DFT results

[r2SCAN+rVV10] pristine Ru(0001), surface Ru atom (bonded to 9 Ru, and to Ti of the adsorbate; level with the adsorbate-free surface's top heavy atom; one of 2 alike) beside the adsorbed product of the step Ti(NMe2)3* → Ti(NMe2)2* + NMe2* (earlier: Ti(NMe2)4 dissociates at its bond to NMe2), coverage 0.99 per nm² (remark: the product may have lower forms): shortest bond length Ru-Ru = 2.59 Å, longest bond length Ru-Ru = 2.85 Å, bond length Ru-Ti (to the adsorbate) = 2.51 Å